Simulation summary

AlN, V_N-Be_Al pair, charge +1, spin 1/2, about Cs symmetry, nucleus: Al with 3 N at 1.82 to 1.83 Å, 3.45 Å from the atom with the most spin
functional: HSE06
remark: the isotropic part lacks core polarization
smallest-magnitude principal value of the ²⁷Al hyperfine tensor: 0.39 MHz
²⁷Al principal hyperfine constant A_ii (middle in magnitude): 0.52 MHz
principal ²⁷Al hyperfine coupling of largest magnitude: 23.2 MHz

α-Al2O3 (R-3c), C_O-C_O pair, charge -1, spin 1/2, about C1 symmetry, nucleus: Al with 5 O at 1.85 to 2.05 Å and 1 C at 1.94 Å, 1.94 Å from the atom with the most spin
functional: HSE06
remark: the isotropic part lacks core polarization
smallest-magnitude principal value of the ²⁷Al hyperfine tensor: -16.5 MHz
²⁷Al principal hyperfine constant A_ii (middle in magnitude): -21.9 MHz
principal ²⁷Al hyperfine coupling of largest magnitude: -23.3 MHz

monoclinic HfO2 (P2_1/c), Ta_Hf-Al_Hf pair, charge -1, spin 1/2, about C1 symmetry, nucleus: Al with 6 O at 1.85 to 2.10 Å, part of the defect, 3.76 Å from the atom with the most spin
functional: HSE06
remark: the isotropic part lacks core polarization
smallest-magnitude principal value of the ²⁷Al hyperfine tensor: 3.28 MHz
²⁷Al principal hyperfine constant A_ii (middle in magnitude): 3.34 MHz
principal ²⁷Al hyperfine coupling of largest magnitude: 4.75 MHz

ordered Hf0.5Zr0.5O2 (Pc), Sc_Hf-Al_Hf pair, polar orthorhombic phase, Hf and Zr in alternate (001) planes, charge -1, spin 1/2, about C1 symmetry, nucleus: Al with 6 O at 1.91 to 2.01 Å, part of the defect, 1.91 Å from the atom with the most spin
functional: HSE06
remark: this charge is never the stable one; the isotropic part lacks core polarization
smallest-magnitude principal value of the ²⁷Al hyperfine tensor: -27.8 MHz
²⁷Al principal hyperfine constant A_ii (middle in magnitude): -30.9 MHz
principal ²⁷Al hyperfine coupling of largest magnitude: -31.2 MHz